Calculated properties

Q: What does vdW-DF3-opt1 give for the (11-20) surface of TiRhGe (P63/mmc) (8.6 Å film)?
A: The electron work function is 4.7 eV.

Q: What does DFT-r2SCAN give for a CGe3Sn2(100) slab (Imm2, No. 44) (thickness t = 5.8 Å)?
A: The D(E) averaged from about 0.2 eV below to about 0.2 eV above EF is 0.308 states/eV per atom.

Q: What does DFT-PBEsol give for ordered TiIn0.5Ga0.5 (P4/mmm, No. 123)?
A: The D(E) averaged from about 0.4 eV below to about 0.4 eV above EF is 0.749 states/eV per atom.

Q: What does DFT-r2SCAN give for a substitutional Pd impurity at the Ni site (Pd_Ni) in Al6Co3Ni2Rh (Fmmm, No. 69) (1 out of 4) (remark: doubtful)?
A: The D(E) averaged from about 0.4 eV below to about 0.4 eV above EF is 0.273 states/eV per atom, the spin polarization ratio near the Fermi energy is 24.02 %, the M_tot per cell is 5.047 Bohr magnetons and the maximum local spin moment is 1.185 Bohr magnetons.